Relaxed structures from a DFT study of these cases:
- an O vacancy with 2 N in place of 2 O beside it near the interface of amorphous ZrO2 on amorphous Al2O3
- an O vacancy near the interface of amorphous ZrO2 on amorphous Al2O3

They can include metastable forms and reference structures, such as a clean host or a free molecule. Learned potentials proposed many of the starting structures, and made any amorphous part.

A periodic cell (Al52N2O155Zr40), relaxed in HSE06:
249
Lattice="11 0 0 0 11 0 0 0 23.5601" pbc="T T T"
Zr 10.978 6.567 0.142
Al 3.233 7.136 0.13
O 0.679 4.52 0.155
Zr 4.618 2.212 0.448
Zr 1.115 9.48 0.403
O 2.302 0.16 0.602
O 9.592 3.124 0.559
O 3.66 5.41 0.6
Zr 8.152 1.787 0.835
O 10.1 8.297 1.037
Zr 8.101 9.035 1.048
Zr 4.511 9.947 1.109
O 1.642 7.561 1.275
O 4.381 7.726 1.449
O 8.652 10.954 1.395
O 7.353 5.285 1.459
O 0.861 1.962 1.681
O 6.344 9.819 1.786
Zr 5.236 5.709 1.946
O 4.342 1.035 2.016
O 4.984 3.63 2.006
O 10.2 5.863 2.063
Zr 0.026 3.839 2.173
O 0.734 9.837 2.376
O 6.961 1.576 2.577
O 3.296 9.83 2.708
Zr 2.089 0.594 2.77
Zr 10.615 8.083 3.047
O 1.594 4.354 3.141
O 8.514 8.95 3.104
Zr 8.263 5.379 3.283
Zr 2.948 7.904 3.293
O 3.894 6.107 3.43
O 6.621 6.736 3.36
O 9.475 3.658 3.53
Zr 5.21 2.333 3.605
Zr 7.443 10.772 3.552
O 1.195 7.131 3.941
O 9.113 0.801 4.141
O 3.32 1.563 4.129
O 6.945 3.939 4.129
O 9.357 6.911 4.309
O 1.005 0.729 4.469
O 6.035 9.546 4.454
O 4.444 3.86 4.717
Zr 2.698 4.923 4.693
Zr 7.471 7.92 4.848
O 10.802 8.981 4.942
Zr 8.371 2.554 4.976
O 6.536 1.434 5.103
O 3.447 8.374 5.148
O 8.364 9.826 5.542
Zr 10.395 10.872 5.495
O 1.816 3.35 5.668
O 7.466 5.977 5.671
Zr 2.366 1.369 5.986
Zr 5.858 4.708 6.003
Zr 10.903 7.157 6.013
O 1.621 5.892 6.17
Zr 4.797 9.412 6.162
O 4.184 0.382 6.302
O 10.023 1.944 6.269
O 10.229 5.197 6.331
O 4.164 5.835 6.49
O 7.765 3.537 6.634
O 6.528 8.293 6.62
O 1.305 10.844 6.763
O 4.932 3.212 7.214
Zr 0.752 4.099 7.239
O 9.227 7.453 7.263
Zr 5.774 1.355 7.489
Zr 8.511 5.384 7.483
O 1.08 8.042 7.451
Zr 7.876 9.628 7.511
O 9.932 10.417 7.519
O 7.797 0.776 7.675
Zr 2.871 6.85 7.714
O 1.653 2.297 7.912
O 5.878 10.293 7.915
O 6.473 5.266 8.005
O 3.789 8.679 7.955
Zr 9.547 1.607 8.237
O 10.03 3.697 8.419
Zr 0.765 9.84 8.426
O 1.612 5.355 8.55
O 4.083 0.94 8.892
Zr 5.138 4.192 9.048
O 6.231 2.386 9.226
O 0.008 0.693 9.437
O 8.799 5.699 9.514
O 4.125 6.013 9.463
O 8.438 9.249 9.483
Zr 4.386 9.956 9.551
Zr 2.398 1.752 9.746
O 3.258 3.61 9.808
O 2.25 10.36 9.78
O 9.007 2.16 10.143
O 5.868 8.508 10.082
O 0.064 8.797 10.083
O 2.153 7.351 10.196
Zr 9.523 7.501 10.271
Zr 2.179 5.358 10.527
Zr 9.674 4.068 10.58
O 0.802 3.76 10.688
O 5.861 10.914 10.763
Zr 5.748 1.862 11.123
O 5.679 4.017 11.068
Zr 4.734 7.169 11.125
Zr 7.385 9.562 11.089
O 10.72 6.071 11.208
Zr 10.279 0.787 11.354
O 3.738 9.002 11.394
O 3.839 1.602 11.459
Zr 1.662 8.885 11.509
O 1.423 1.423 11.622
N 8.611 8.143 11.925
O 8.347 0.229 12.043
O 8.343 4.389 12.073
Al 6.634 4.863 12.234
O 3.305 5.962 12.204
N 6.309 6.649 12.201
O 0.068 10.183 12.316
O 10.291 2.492 12.371
Al 0.943 3.097 12.361
Al 2.834 1.195 12.863
O 6.579 2.023 12.943
Al 10.94 6.228 12.96
O 1.267 7.457 13.057
O 0.796 4.703 13.231
Al 7.788 7.12 13.222
O 2.223 10.489 13.385
Al 8.17 1.188 13.622
O 2.248 2.786 13.561
O 9.296 6.107 13.738
Al 2.939 6.652 13.839
O 4.301 0.669 13.88
O 6.744 4.609 14.011
Al 0.46 10.605 14.03
Al 8.521 4.446 14.162
O 3.733 8.287 14.164
O 9.695 0.391 14.337
Al 5.646 1.629 14.397
O 8.772 2.719 14.405
Al 3.657 10.064 14.461
O 4.554 6.017 14.677
Al 1.583 4.04 14.825
O 7.001 7.45 14.867
O 7.021 0.67 14.952
O 0.831 1.125 15.119
Al 10.254 2.102 15.2
O 2.088 5.786 15.228
Al 5.107 7.691 15.214
Al 5.523 4.721 15.269
O 0.023 9.45 15.298
O 5.206 2.951 15.491
O 10.893 3.799 15.511
O 5.292 9.572 15.653
O 8.5 4.974 15.967
O 8.214 9.499 15.998
Al 9.69 10.533 16.044
O 2.982 10.709 15.97
Al 2.194 1.291 16.232
O 2.399 3.121 16.172
Al 8.18 7.722 16.209
Al 6.726 10.555 16.288
O 9.866 7.148 16.438
Al 10.202 5.144 16.605
O 9.667 1.263 16.671
Al 0.065 8.424 16.729
O 4.397 7.484 16.863
O 5.296 0.693 17.021
O 5.905 4.957 17.03
Al 2.246 6.212 16.973
Al 5.473 2.413 17.205
Al 4.237 10.228 17.193
O 1.642 7.886 17.357
O 7.199 2.806 17.487
Al 7.648 4.58 17.456
O 0.682 5.529 17.493
O 10.395 9.855 17.648
O 7.328 7.342 17.729
Al 8.43 1.605 17.805
O 7.63 0.051 17.884
O 2.532 1.485 17.942
Al 2.579 3.34 17.953
O 3.203 5.156 18.03
Al 5.592 7.708 18.086
O 9.622 4.355 18.159
O 5.556 9.46 18.326
O 4.433 3.128 18.471
O 2.949 10.045 18.451
Al 4.919 4.965 18.583
Al 2.085 8.627 18.904
O 1.19 3.547 19.105
Al 0.136 5.031 19.183
O 7.578 5.104 19.163
Al 6.937 10.147 19.227
O 9.02 2.088 19.347
Al 10.659 10.433 19.311
O 5.265 6.582 19.369
Al 2.641 0.496 19.495
Al 7.97 6.93 19.486
O 9.7 6.793 19.662
O 0.567 8.978 19.747
O 0.824 0.66 19.753
Al 8.789 3.873 19.78
O 7.639 8.74 19.956
O 1.101 6.242 20.138
O 2.975 7.945 20.226
O 6.657 0.46 20.421
Al 0.955 2.354 20.4
O 5.27 4.4 20.398
O 2.72 2.016 20.467
O 9.393 10.829 20.463
Al 10.956 7.542 20.576
Al 3.919 3.23 20.668
O 10.27 4.175 20.738
Al 8.212 1.352 20.762
O 3.715 10.631 20.807
Al 2.634 6.321 21.039
O 7.79 3.123 21.089
Al 5.608 6.026 21.154
O 7.245 6.747 21.187
O 2.927 4.538 21.386
Al 3.932 8.859 21.438
Al 5.236 0.235 21.524
O 4.997 2.245 21.687
O 5.637 9.315 21.73
Al 7.212 8.458 21.753
Al 6.334 3.447 21.915
O 4.263 6.936 21.946
O 0.442 2.424 22.125
Al 9.573 10.685 22.219
O 0.022 8.047 22.271
O 8.573 1.106 22.483
Al 10.298 3.847 22.573
O 6.201 5.051 22.629
O 8.445 9.429 22.593
O 1.897 6.356 22.681
O 9.361 5.51 22.903
O 0.102 10.948 23.007
Al 2.436 4.545 23.148
O 3.098 8.923 23.094
O 5.08 0.318 23.277
Al 7.642 5.86 23.306
Al 1.257 1.538 23.509
O 6.574 2.665 23.542
O 2.752 2.78 23.465
O 7.17 7.556 23.545

A periodic cell (Al52N2O155Zr40, charge -1, net moment 1 μB), relaxed in HSE06:
249
Lattice="11 0 0 0 11 0 0 0 23.5601" pbc="T T T"
O 0.698 4.509 0.146
Al 3.268 7.136 0.085
Zr 0.011 6.554 0.168
Zr 4.618 2.237 0.423
Zr 1.093 9.465 0.388
O 9.598 3.082 0.522
O 3.719 5.411 0.549
O 7.106 7.265 0.493
O 2.281 0.15 0.578
Zr 8.115 1.78 0.811
Zr 4.465 9.981 1.049
O 10.077 8.274 1.052
Zr 8.029 8.92 1.067
O 1.653 7.555 1.25
O 4.362 7.757 1.426
O 8.575 10.933 1.391
O 7.397 4.991 1.607
O 0.85 1.954 1.676
O 6.293 9.813 1.751
Zr 5.314 5.768 1.9
O 4.333 1.053 1.982
O 4.975 3.647 2
O 10.228 5.855 2.097
Zr 10.986 3.824 2.168
O 0.732 9.804 2.373
O 6.939 1.601 2.55
O 3.292 9.849 2.681
Zr 2.057 0.581 2.763
O 1.575 4.325 3.107
Zr 10.614 8.048 3.057
O 8.471 8.939 3.113
Zr 2.956 7.91 3.239
Zr 8.233 5.321 3.427
O 3.903 6.111 3.369
O 6.618 6.689 3.375
Zr 7.386 10.779 3.451
Zr 5.175 2.361 3.583
O 9.459 3.592 3.557
O 1.227 7.087 3.889
O 3.287 1.561 4.104
O 9.058 0.693 4.17
O 6.914 3.886 4.211
O 9.364 6.933 4.365
O 0.97 0.705 4.461
O 6.055 9.543 4.457
Zr 2.666 4.961 4.628
O 4.397 3.876 4.699
Zr 7.452 7.942 4.874
Zr 8.342 2.461 4.991
O 10.863 8.942 4.951
O 6.505 1.376 5.062
O 3.45 8.39 5.107
Zr 10.376 10.81 5.529
O 1.817 3.365 5.64
O 7.507 5.935 5.66
O 8.451 9.65 5.663
Zr 2.328 1.372 5.96
Zr 5.803 4.733 5.997
Zr 10.887 7.132 6.043
O 1.598 5.919 6.138
Zr 4.771 9.424 6.15
O 4.142 0.392 6.283
O 9.993 1.884 6.255
O 10.217 5.155 6.27
O 4.142 5.877 6.451
O 6.493 8.283 6.642
O 7.75 3.429 6.673
O 1.264 10.847 6.762
O 4.91 3.223 7.193
Zr 0.757 4.099 7.21
O 1.068 8.069 7.439
Zr 5.731 1.364 7.492
Zr 8.512 5.202 7.483
O 9.343 7.3 7.547
Zr 7.804 9.659 7.598
O 9.907 10.428 7.586
O 7.763 0.771 7.686
Zr 2.84 6.889 7.688
O 1.615 2.294 7.896
O 6.441 5.252 7.948
O 3.74 8.718 7.931
O 5.816 10.315 7.907
Zr 9.543 1.6 8.251
O 10.049 3.7 8.374
O 1.608 5.374 8.499
Zr 0.742 9.871 8.45
O 4.015 0.951 8.876
Zr 5.135 4.191 9.043
O 6.174 2.371 9.234
O -0.001 0.728 9.495
O 8.637 5.549 9.495
O 4.135 6.024 9.455
O 8.365 9.145 9.496
Zr 4.319 9.971 9.557
O 3.253 3.607 9.75
Zr 2.335 1.752 9.754
Zr 9.527 7.412 9.792
O 2.2 10.4 9.804
O 0.013 8.774 10.043
O 8.971 2.216 10.09
O 2.135 7.362 10.127
O 5.771 8.549 10.063
Zr 2.234 5.37 10.46
Zr 9.637 4.077 10.619
O 0.821 3.878 10.677
O 5.804 10.928 10.734
O 5.657 4.003 11.059
Zr 4.701 7.214 11.113
Zr 5.689 1.87 11.15
O 10.48 6.167 11.163
Zr 7.265 9.62 11.225
Zr 10.224 0.854 11.448
O 3.656 9.024 11.412
O 3.767 1.619 11.452
Zr 1.578 8.888 11.505
O 1.351 1.505 11.684
O 8.24 0.425 11.859
N 6.326 6.623 12.073
O 10.225 2.715 12.232
O 8.317 4.41 12.152
Al 6.609 4.858 12.225
O 3.236 5.993 12.181
O 0.019 10.135 12.277
Al 0.903 3.223 12.35
Al 2.768 1.26 12.897
Al 10.758 6.312 12.898
O 6.506 2.127 12.965
O 1.138 7.471 13.012
N 7.283 9.098 13.125
O 0.637 4.803 13.252
Al 7.456 7.305 13.323
O 2.149 10.538 13.409
Al 8.145 1.343 13.495
O 2.214 2.927 13.54
O 9.082 6.361 13.689
O 4.273 0.702 13.845
O 9.849 0.75 13.838
Al 2.766 6.636 13.806
O 6.656 4.662 14.019
Al 8.434 4.557 14.123
Al 0.351 10.685 14.05
O 3.529 8.236 14.195
Al 5.663 1.566 14.435
O 8.687 2.833 14.438
Al 3.605 10.063 14.429
O 7.076 0.515 14.75
O 4.396 5.921 14.671
Al 1.517 4.097 14.846
Al 6.932 9.734 14.791
O 6.744 7.281 15.041
O 0.858 1.203 15.101
Al 10.236 2.121 15.09
O 1.961 5.841 15.247
Al 4.897 7.596 15.221
Al 5.447 4.684 15.287
O 5.23 9.529 15.407
O 10.818 9.653 15.394
O 10.839 3.828 15.524
O 5.253 2.884 15.556
O 8.212 9.193 15.915
O 8.444 5.202 15.982
O 3.08 10.807 15.962
Al 2.2 1.344 16.225
O 2.395 3.196 16.17
Al 8.203 7.353 16.153
O 9.975 7.095 16.409
O 9.621 1.234 16.5
Al 10.234 5.185 16.621
Al 9.324 10.439 16.558
Al 0.054 8.475 16.683
O 4.318 7.413 16.886
Al 2.242 6.256 16.988
O 5.854 4.915 17.07
Al 4.374 10.329 17.165
Al 5.501 2.46 17.317
O 1.618 7.926 17.343
O 5.282 0.788 17.407
Al 7.638 4.683 17.519
O 0.707 5.508 17.547
O 7.246 2.875 17.551
O 7.362 7.154 17.727
Al 8.504 1.678 17.755
O 10.365 9.721 17.819
O 8.039 0 17.851
O 2.458 1.552 17.938
Al 2.517 3.393 17.962
Al 5.62 7.649 18.02
O 9.578 4.387 18.135
O 3.177 5.188 18.064
O 5.569 9.381 18.197
O 2.993 10.078 18.393
O 4.388 3.184 18.585
Al 4.882 5 18.628
Al 2.139 8.667 18.872
Al 6.922 10.231 18.923
O 1.151 3.552 19.147
Al 0.13 5.053 19.227
O 9.117 2.069 19.332
O 7.602 5.116 19.269
Al 2.668 0.51 19.44
O 5.29 6.596 19.37
Al 10.685 10.384 19.43
Al 8.006 6.946 19.485
O 9.735 6.844 19.689
O 7.668 8.838 19.725
O 0.845 0.638 19.753
Al 8.797 3.841 19.786
O 0.677 8.989 19.839
O 1.12 6.238 20.17
O 3.031 7.926 20.175
O 6.68 0.421 20.287
Al 0.982 2.313 20.398
O 2.733 2.003 20.467
O 5.319 4.44 20.453
Al 3.956 3.221 20.576
Al 0.013 7.553 20.609
O 9.438 10.794 20.579
Al 8.241 1.283 20.715
O 10.238 4.232 20.755
O 3.723 10.635 20.762
Al 2.682 6.312 21.014
O 7.805 3.041 21.054
Al 5.692 6.08 21.183
O 7.241 6.952 21.186
O 2.963 4.527 21.349
Al 5.246 0.283 21.445
Al 7.223 8.686 21.424
Al 3.937 8.883 21.393
O 5.038 2.228 21.598
O 5.637 9.362 21.695
Al 6.352 3.462 21.85
O 4.297 6.952 21.942
O 0.428 2.408 22.106
O 0.049 8.059 22.313
Al 9.492 10.632 22.331
O 8.435 1.019 22.486
Al 10.316 3.848 22.564
O 6.356 5.069 22.6
O 8.371 9.3 22.603
O 1.926 6.345 22.661
O 9.384 5.493 22.961
Al 2.465 4.546 23.116
O 3.096 8.93 23.053
O 0.027 10.947 23.082
O 5.057 0.345 23.221
O 2.745 2.777 23.444
Al 1.243 1.541 23.507
O 6.554 2.691 23.504
Al 7.715 5.704 23.537

A periodic cell (Al52N2O155Zr40, charge -1, net moment 1 μB), relaxed in HSE06:
249
Lattice="11 0 0 0 11 0 0 0 23.5601" pbc="T T T"
O 0.704 4.511 0.144
Al 3.27 7.134 0.088
Zr 0.014 6.556 0.155
Zr 4.619 2.237 0.437
Zr 1.095 9.464 0.401
O 9.606 3.08 0.52
O 3.718 5.403 0.546
O 7.135 7.293 0.451
O 2.281 0.149 0.588
Zr 8.122 1.781 0.822
O 10.093 8.275 1.046
Zr 8.048 8.934 1.07
Zr 4.472 9.981 1.058
O 1.664 7.546 1.244
O 4.368 7.744 1.432
O 8.596 10.938 1.385
O 7.389 5.006 1.6
O 0.853 1.955 1.681
O 6.305 9.819 1.747
Zr 5.293 5.755 1.918
O 4.34 1.046 1.991
O 4.969 3.64 2.019
O 10.243 5.862 2.09
Zr 10.991 3.829 2.173
O 0.736 9.784 2.384
O 6.94 1.593 2.551
O 3.292 9.841 2.678
Zr 2.055 0.576 2.773
O 1.565 4.306 3.147
Zr 10.597 8.019 3.063
O 8.476 8.925 3.112
Zr 2.936 7.897 3.232
Zr 8.211 5.301 3.435
O 3.882 6.092 3.372
O 6.604 6.673 3.383
O 9.454 3.583 3.55
Zr 7.382 10.768 3.471
Zr 5.176 2.348 3.6
O 1.209 7.069 3.903
O 3.27 1.574 4.101
O 9.067 0.679 4.165
O 6.912 3.871 4.225
O 9.343 6.904 4.367
O 6.046 9.518 4.443
O 0.978 0.677 4.48
O 4.405 3.858 4.734
Zr 2.677 4.941 4.657
Zr 7.438 7.924 4.877
O 6.52 1.348 5.049
Zr 8.349 2.444 4.994
O 10.846 8.914 4.962
O 3.431 8.379 5.085
Zr 10.367 10.786 5.536
O 1.835 3.347 5.689
O 7.488 5.917 5.696
O 8.421 9.647 5.653
Zr 2.329 1.349 5.979
Zr 5.791 4.71 6.057
Zr 10.909 7.111 6.05
Zr 4.75 9.408 6.138
O 4.148 0.375 6.228
O 1.62 5.903 6.169
O 9.984 1.847 6.265
O 10.228 5.132 6.273
O 4.154 5.887 6.451
O 6.48 8.265 6.637
O 7.746 3.4 6.681
O 1.252 10.836 6.787
O 4.9 3.198 7.246
Zr 0.753 4.083 7.243
Zr 5.722 1.338 7.504
Zr 8.511 5.171 7.49
O 9.355 7.265 7.549
O 1.038 8.041 7.484
Zr 7.782 9.642 7.597
O 9.889 10.369 7.575
O 7.758 0.743 7.702
Zr 2.859 6.877 7.714
O 3.67 8.742 7.888
O 5.796 10.291 7.882
O 1.569 2.268 7.953
O 6.442 5.183 8.017
Zr 9.536 1.567 8.267
O 10.034 3.684 8.363
O 1.537 5.41 8.543
Zr 0.723 9.875 8.477
O 3.973 0.909 8.771
Zr 5.164 4.098 9.149
O 6.14 2.248 9.291
O 4.059 5.938 9.425
O 8.67 5.55 9.497
O 8.308 9.037 9.491
Zr 4.302 9.994 9.548
O 10.842 0.617 9.562
Zr 9.591 7.394 9.732
Zr 2.404 1.752 9.784
O 5.551 8.349 9.828
O 2.187 10.398 9.837
O 3.25 3.596 9.865
O 8.938 2.256 10.076
O 0.055 8.739 10.082
O 2.276 7.391 10.23
Zr 2.151 5.344 10.482
O 0.802 3.815 10.629
Zr 9.667 4.074 10.602
O 5.934 10.698 10.683
O 5.81 3.949 11.083
O 10.603 6.138 11.102
Zr 4.468 7.203 11.056
Zr 7.041 8.998 11.155
Zr 6.013 1.658 11.275
O 3.967 1.432 11.41
Zr 10.018 0.878 11.513
O 3.698 9.058 11.469
O 1.441 1.514 11.644
Zr 1.565 8.999 11.567
O 8.026 0.802 11.916
N 6.38 6.845 11.943
O 8.367 4.48 12.134
Al 6.673 5.016 12.128
O 10.254 2.728 12.244
O 3.245 5.915 12.215
Al 0.946 3.181 12.318
O 10.94 10.181 12.281
Al 2.863 1.269 12.83
Al 10.805 6.31 12.855
O 1.157 7.49 13
N 7.432 9.115 13.112
O 6.325 2.153 13.2
O 0.697 4.8 13.192
O 2.113 10.504 13.32
Al 7.487 7.308 13.392
O 2.263 2.924 13.504
Al 8.011 1.439 13.611
O 9.142 6.382 13.67
O 9.769 0.784 13.843
Al 2.772 6.633 13.816
O 6.713 4.898 13.935
O 4.179 0.703 13.96
Al 0.305 10.729 14.028
Al 8.467 4.619 14.082
O 3.491 8.243 14.201
Al 3.523 10.047 14.4
O 8.659 2.909 14.467
Al 5.554 1.487 14.726
O 4.413 6.008 14.681
O 7.087 0.501 14.843
Al 1.543 4.08 14.806
Al 6.977 9.733 14.764
O 0.842 1.229 15.048
Al 10.222 2.161 15.061
O 6.756 7.338 15.072
Al 5.52 4.805 15.238
O 1.969 5.825 15.241
Al 4.887 7.669 15.237
O 5.228 9.547 15.351
O 10.804 9.698 15.385
O 5.259 3.079 15.515
O 10.843 3.869 15.475
O 8.223 9.217 15.943
O 8.444 5.258 15.983
O 2.933 10.673 15.953
O 2.376 3.167 16.149
Al 2.195 1.305 16.186
Al 8.219 7.397 16.195
O 9.994 7.128 16.413
O 9.635 1.284 16.496
Al 9.326 10.485 16.537
Al 10.232 5.206 16.6
Al 0.062 8.519 16.672
O 5.166 0.928 16.771
O 4.361 7.539 16.918
Al 2.201 6.248 16.98
Al 4.38 10.337 17.038
O 5.892 4.992 17.066
Al 5.479 2.571 17.22
O 1.624 7.937 17.329
O 7.227 2.89 17.544
Al 7.655 4.695 17.516
O 0.691 5.511 17.545
Al 8.517 1.726 17.749
O 7.383 7.231 17.764
O 10.367 9.765 17.808
O 8.039 0.054 17.854
O 2.49 1.527 17.908
Al 2.533 3.373 17.93
O 3.189 5.2 18.024
O 9.57 4.379 18.109
Al 5.657 7.763 18.05
O 5.635 9.536 18.154
O 3.076 10.09 18.39
O 4.406 3.188 18.542
Al 4.896 5.06 18.599
Al 2.184 8.685 18.844
Al 7.019 10.235 18.97
O 1.168 3.551 19.122
Al 0.146 5.054 19.223
O 9.117 2.098 19.334
O 7.62 5.138 19.265
Al 2.682 0.511 19.431
O 5.307 6.657 19.366
Al 10.704 10.401 19.423
Al 8.025 6.952 19.499
O 0.866 0.651 19.748
O 9.755 6.85 19.689
Al 8.807 3.864 19.788
O 7.692 8.838 19.77
O 0.705 9.002 19.806
O 1.143 6.243 20.153
O 3.04 7.943 20.175
O 6.687 0.454 20.278
O 2.76 2.02 20.433
Al 1.005 2.327 20.392
O 5.315 4.472 20.41
Al 3.973 3.244 20.56
Al 0.044 7.568 20.59
O 9.449 10.816 20.566
Al 8.253 1.314 20.719
O 10.261 4.24 20.745
O 3.727 10.649 20.774
Al 2.694 6.323 21.013
O 7.822 3.072 21.067
Al 5.695 6.092 21.172
O 7.255 6.943 21.196
O 2.97 4.532 21.345
Al 5.253 0.295 21.449
Al 3.941 8.895 21.401
Al 7.23 8.669 21.469
O 5.051 2.248 21.585
O 5.648 9.372 21.69
Al 6.363 3.466 21.865
O 4.303 6.958 21.942
O 0.443 2.413 22.099
O 0.064 8.065 22.297
Al 9.504 10.65 22.323
O 8.443 1.033 22.482
Al 10.323 3.848 22.564
O 6.345 5.074 22.593
O 8.393 9.317 22.604
O 1.931 6.346 22.655
O 9.385 5.487 22.956
Al 2.467 4.543 23.11
O 3.106 8.933 23.061
O 0.039 10.954 23.078
O 5.056 0.353 23.221
O 2.75 2.774 23.441
Al 1.244 1.538 23.511
O 6.555 2.692 23.512
Al 7.712 5.715 23.527
